[HSE06] palmierite-type Nb2Ba3O8, -1% biaxial strain in the (0001) plane: calculated Eg^dir = 6.285 eV
[PBEsol] TiNaSe4 [P21/c, monoclinic], +3% biaxial strain in the (010) plane: calculated Eg^dir = 0.967 eV